Within PET-OMAD-S (machine-learned potential), Ga2Al3NP4 in Cm (-1.5% biaxial strain in the (100) plane, other dimensions held) is found to have an E_strained − E_unstrained of 5.935 meV atom⁻¹ and an average in-plane normal stress (+ tensile, − compressive) of -3.625 GPa.
Within PBE+D3(BJ), In2PSb in P-4m2 (+3.6% shear strain between [100] and [001]) is found to have an E_strained − E_unstrained of 3.633 meV atom⁻¹ and a shear stress of 1.091 GPa.
ZnP2O6 in Cc (+2% uniaxial strain along [100], other dimensions held) was studied in CHGNet 0.3.0 (machine-learned potential), where its E_strained − E_unstrained equals 1.140 meV atom⁻¹ and its applied uniaxial stress (σ > 0 for tension) equals 1.268 GPa.
Zr2HfN3 in P-3m1 (-1.2% uniaxial strain along [11-20]) was studied in PET-OMAD-S (machine-learned potential), where its E_strained − E_unstrained equals 1.633 meV atom⁻¹ and its applied uniaxial stress (σ > 0 for tension) equals -3.740 GPa.